Simulation summary

Formula  Symmetry  Case  Method  Result  expt.
manganese diselenide  Pnnm  -  r2SCAN+rVV10  density ρ 5.39 g/cm^3; formation energy with respect to competing phases 82 meV per atom; E_coh 3.56 eV/atom; electronic density of states at the Fermi level N(E_F) 0.11 per eV per atom  -
VO  Pmmn  -  DFT-r2SCAN  density ρ 5.72 g/cm^3; formation energy with respect to competing phases 16 meV per atom; E_coh 5.98 eV/atom  VO (Fm-3m): density = 5.76 g/cm³ (288 to 298 K); VO (cubic, Fm-3m): cohesive energy = 6.1555 eV per atom (0 K)
LaHfSbO6  P-31c  -  DFT-PBE  density ρ 6.69 g/cm^3; formation energy with respect to competing phases 26 meV per atom; E_coh 6.25 eV/atom  -
LaPSe  Pnma  -  DFT-PBE  density ρ 5.66 g/cm^3; E_coh 4.94 eV/atom; electronic density of states at the Fermi level N(E_F) 0.04 per eV per atom  -
LiTl3Sb4O12  P3  -  DFT-r2SCAN  density ρ 6.16 g/cm^3; formation energy with respect to competing phases 20 meV per atom; E_coh 4.10 eV/atom  -
NaCaSiO3(OH)  P21  -  r2SCAN+rVV10  density ρ 2.83 g/cm^3; formation energy with respect to competing phases -11 meV per atom; E_coh 5.40 eV/atom  -
Ca3MnSbF5  P4/nmm  -  r2SCAN+U  density ρ 4.02 g/cm^3; formation energy with respect to competing phases 1 meV per atom  -
Mn(BF4)F  P4/n  -  r2SCAN+U+rVV10  density ρ 3.22 g/cm^3; formation energy with respect to competing phases 11 meV per atom  -
ScCo2B  Fm-3m  -  DFT-PBE  density ρ 6.59 g/cm^3; formation energy with respect to competing phases 504 meV per atom; E_coh 5.12 eV/atom; electronic density of states at the Fermi level N(E_F) 0.14 per eV per atom  -
CaS2O3·6H2O  P-1  -  r2SCAN+rVV10  density ρ 1.98 g/cm^3; formation energy with respect to competing phases 12 meV per atom; E_coh 3.88 eV/atom  density = 1.87 g/cm³ (triclinic)
Sr3TcO6  P21/c  -  DFT-PBE  density ρ 5.09 g/cm^3; formation energy with respect to competing phases -128 meV per atom; E_coh 5.39 eV/atom; electronic density of states at the Fermi level N(E_F) 0.52 per eV per atom  -
magnesium silicon arsenide  C222  -  DFT-r2SCAN  density ρ 3.60 g/cm^3; E_coh 3.42 eV/atom  -
KBiO2  C2/c  -  DFT-PBE  density ρ 5.71 g/cm^3; formation energy with respect to competing phases -38 meV per atom; E_coh 3.78 eV/atom  -
iron dioxide  Pbca  -  r2SCAN+U  density ρ 5.28 g/cm^3; formation energy with respect to competing phases 331 meV per atom; electronic density of states at the Fermi level N(E_F) 0.13 per eV per atom  -
WFe4Al3  I4/mmm  -  DFT-r2SCAN  density ρ 8.50 g/cm^3; formation energy with respect to competing phases 64 meV per atom; E_coh 4.82 eV/atom; electronic density of states at the Fermi level N(E_F) 0.52 per eV per atom  -
Cr5As3  Pnma  -  r2SCAN+rVV10  density ρ 6.47 g/cm^3; formation energy with respect to competing phases 108 meV per atom; E_coh 3.69 eV/atom; electronic density of states at the Fermi level N(E_F) 0.54 per eV per atom  -
magnesium antimonide  P42/nmc  -  r2SCAN+rVV10  density ρ 3.61 g/cm^3; formation energy with respect to competing phases 13 meV per atom; E_coh 2.69 eV/atom  Mg3Sb2 (hexagonal, P-3m1): density = 3.99 g/cm³ (298 K)
Na3MgO(PO4)  Pna21  -  DFT-r2SCAN  density ρ 2.60 g/cm^3; E_coh 4.67 eV/atom  -
CoO2  Pa-3  -  r2SCAN+U  density ρ 5.32 g/cm^3; formation energy with respect to competing phases 197 meV per atom  -
ZrIr  Cmcm  NSP calculation  DFT-r2SCAN  density ρ 12.93 g/cm^3; E_coh 7.35 eV/atom; electronic density of states at the Fermi level N(E_F) 0.64 per eV per atom  -
Bi2Si2O7  P-1  NSP calculation  DFT-PBE  density ρ 6.23 g/cm^3; E_coh 5.35 eV/atom  -
Rb4SnSeCl4  C2/m  -  r2SCAN+rVV10  density ρ 3.34 g/cm^3; formation energy with respect to competing phases 57 meV per atom; E_coh 3.34 eV/atom  -
BaRu2O6  Fm-3m  -  r2SCAN+rVV10  density ρ 6.25 g/cm^3; formation energy with respect to competing phases 163 meV per atom; E_coh 5.16 eV/atom  -
CoAl2O4  Fd-3m  -  DFT-r2SCAN  density ρ 4.43 g/cm^3; formation energy with respect to competing phases -12 meV per atom; E_coh 6.04 eV/atom  density = 4370 kg/m³ (291 K)